Calculated properties

- CpH on Rh(211): optB88-vdW//rev-vdW-DF2 (remark: the same calculation in rev-vdW-DF2 missed its lab check on binding energies) adsorption Gibbs free energy ΔG_ads(T, p) at T = 200 °C and p = 10 Pa, harmonic approximation -1.35 eV, adsorption Gibbs free energy ΔG_ads(T, p) at T = 300 °C and p = 10 Pa, harmonic approximation -1.07 eV, adsorption Gibbs free energy ΔG_ads(T, p) at T = 400 °C and p = 10 Pa, harmonic approximation -0.80 eV
- gas-phase abstraction Rh(acac)3 + OH → Rh(CH3C(O)CHC(CH2)O)(acac)2 + H2O, acac: acetylacetonate: r2SCAN-D4//ωB97X-D3(BJ) (remark: the same calculation in ωB97M-V missed its lab check on activation energies) ΔH‡ (298 K, doublet path, vs. separated reactants) -38.9 kJ mol⁻¹
- BHF2 adsorbed on the Ru(0001) surface: optB88-vdW//rev-vdW-DF2 (remark: the same calculation in rev-vdW-DF2 missed its lab check on binding energies) adsorption Gibbs free energy ΔG_ads(T, p) at T = 200 °C and p = 10 Pa, harmonic approximation 0.21 eV, adsorption Gibbs free energy ΔG_ads(T, p) at T = 300 °C and p = 10 Pa, harmonic approximation 0.44 eV, adsorption Gibbs free energy ΔG_ads(T, p) at T = 400 °C and p = 10 Pa, harmonic approximation 0.68 eV
- W native oxide, modeled as a-WO3 with 4.1 OH/nm², reaction O-H* + MoF6 → O-MoF5* + HF, A = 1.46 nm² per cell: ωB97M-V//r2SCAN+rVV10 (remark: r2SCAN+rVV10 missed its lab check on barriers; one patch of a glass that a learned potential made) transition-state energy relative to the adsorbed state 0.98 eV, E_TS relative to the separated reactants 0.48 eV
- MgO in Fm-3m, Au on Mg's site: hybrid DFT (HSE06) (remark: spin-orbit coupling matters here, and is left out; less sure for a partly filled d or f shell; the host's gap may be too narrow) ε(0/1−) − E_v 3.42 eV, E_c − ε(0/1−) 3.12 eV
- gaseous GeHI, name: iodogermylene: PBE0-D3(BJ)//ωB97X-D3(BJ) first vertical ionization energy 8.91 eV
- Ga1 In1 O4 Zn1 in R3m, rhombohedral, Cd substituting for In (Cd_In): hybrid DFT (HSE06) (remark: not checked against measurements) max. stable charge state q 1 e, lowest thermodynamically stable charge state -1 e
- the gas-phase dissociation Re(O)Me → ReO + CH3: PBE0-D3(BJ)//ωB97X-D3(BJ) (remark: not checked against measurements; a ground state's spin is unsure; lacks the spin-orbit correction) BDE at 0 K 3.23 eV